Computed values

We ran SCAN on SrBi2HfO6 (#146) (remark: doubtful: it includes the strain energy of another functional's geometry) and found that its formation enthalpy is -2.40 eV per atom.
We ran LDA on Cd3InGaO6 (#160) (remark: doubtful: it includes the strain energy of another functional's geometry) and found that its formation enthalpy is -1.47 eV per atom.
When RhCo2Ni2Al5 (#123) is calculated with PBEsol, the formation enthalpy is -0.72 eV per atom.
We ran PBEsol on HfTiNiSi2 (#119) and found that its formation enthalpy is -0.58 eV per atom.
When Fe10CoPd (#12) is calculated with LDA (remark: doubtful: it includes the strain energy of another functional's geometry), the formation enthalpy is 0.14 eV per atom.
We ran WC on LaCoC2 (#9) (remark: doubtful: it includes the strain energy of another functional's geometry) and found that its formation enthalpy is -0.33 eV per atom.
When Rh2In2Sn (#127) is calculated with optPBE-vdW (remark: doubtful: it includes the strain energy of another functional's geometry), the formation enthalpy is -0.25 eV per atom.
When TiV5Sn2O2 (#38) is calculated with r2SCAN, the formation enthalpy is -0.87 eV per atom.
We ran rev-vdW-DF2 on Li2CdSiTe4 (#121) and found that its formation enthalpy is -0.49 eV per atom.
We ran BEEF-vdW on Zr2NiAu3Al2 (#156) and found that its formation enthalpy is -0.50 eV per atom.
We ran r2SCAN on CaLa3Y4C16 (I4mm) and found that its formation enthalpy is -0.38 eV per atom.
We ran SevenNet-l3i5+D3(BJ) (machine-learned potential) on Ca4BiAsO (#63) and found that its formation enthalpy is -1.67 eV per atom.
When Pt7Pd2 (#162) is calculated with LDA (remark: doubtful: it includes the strain energy of another functional's geometry), the formation enthalpy is -0.01 eV per atom.
When Sc2NbSi2 (#127) is calculated with PBEsol, the formation enthalpy is -0.73 eV per atom.
When Mg2PbSe2Te (#36) is calculated with PBEsol, the formation enthalpy is -0.83 eV per atom.
We ran HSE06 on Y3PtPd2In3 (#189) (remark: doubtful: it includes the strain energy of another functional's geometry) and found that its formation enthalpy is -1.04 eV per atom.
We ran r2SCAN+D3(BJ) on PoSbBr (P3m1) and found that its formation enthalpy is -0.45 eV per atom.
We ran r2SCAN on Ni6Cu7Al (#38) (remark: doubtful) and found that its formation enthalpy is -0.02 eV per atom.
We ran SevenNet-l3i5 (machine-learned potential) on Y3Ag2In (P4/mmm) and found that its formation enthalpy is -0.40 eV per atom.
We ran PBEsol on Sr2PtZn (#38) and found that its formation enthalpy is -0.54 eV per atom.
We ran HSE06 on Ti3GaC (#127) (remark: doubtful: it includes the strain energy of another functional's geometry) and found that its formation enthalpy is -0.73 eV per atom.
When KRb2Pb2Cl8 (P-1) is calculated with TM (remark: doubtful: it includes the strain energy of another functional's geometry), the formation enthalpy is -1.49 eV per atom.
We ran HSE06 on V7Co (I4/mmm) (remark: doubtful: it includes the strain energy of another functional's geometry) and found that its formation enthalpy is -0.03 eV per atom.
We ran MACE-MPA-0 (machine-learned potential) on MgHg2Zn2Se5 (#119) and found that its formation enthalpy is -0.61 eV per atom.
We ran r2SCAN on Ca2Fe3RuSi2P2 (#5) and found that its formation enthalpy is -0.61 eV per atom.
When B5P2AsSb2 (R3m) is calculated with r2SCAN, the formation enthalpy is 0.05 eV per atom.
When CrGaSe3 (#36) is calculated with r2SCAN+rVV10, the formation enthalpy is -0.76 eV per atom.
When Zn8Se3Te5 (#8) is calculated with HSE06 (remark: doubtful: it includes the strain energy of another functional's geometry), the formation enthalpy is -0.68 eV per atom.
We ran MACE-MPA-0 (machine-learned potential) on Sc2Pt10SbAs (#139) and found that its formation enthalpy is -0.74 eV per atom.
We ran HSE06 on BaSrGe2 (#26) (remark: doubtful: it includes the strain energy of another functional's geometry) and found that its formation enthalpy is -0.63 eV per atom.
When Zr5AlPb2 (#140) is calculated with LDA (remark: doubtful: it includes the strain energy of another functional's geometry), the formation enthalpy is -0.40 eV per atom.
We ran WC on MgAu8Al2 (#12) (remark: doubtful: it includes the strain energy of another functional's geometry) and found that its formation enthalpy is -0.35 eV per atom.